Computed values

rutile TiO2, (111) film strained 50% of the way to the lattice of SnO2, space group Cc, the ideal rutile cell's axes a ≤ b | r2SCAN+rVV10 (remark: not checked against measurements) | lattice parameter along the a axis 4.656 Å | cell length b 4.656 Å | c-axis lattice constant 2.956 Å | volume per f.u. 32.01 Å^3 | maximum lattice angle deviation from 90° 1.7 °
cation-codoped polar orthorhombic HfO2 containing La (12.5% of cation sites) and W (6.25% of cation sites), unstressed, disorder represented by a single Hf26La4W2O64 quasirandom cell | HSE06 (remark: not checked against measurements) | cell parameter a 5.351 Å | b-axis length 5.115 Å | c-axis lattice parameter 5.139 Å